Crystal & Case & Theory & Remark & Isotropic N-14 hyperfine coupling of the atom with the most spin (charge state +1) [MHz] \\
\hline
V_O with 2 N substituting for 2 adjacent O, near the amorphous Al2O3/amorphous InGaZnO4 interface & 1.5 Å into the amorphous InGaZnO4 from interface 1 & HSE06 hybrid DFT & one site in one model; this method missed its lab check & 30.4 \\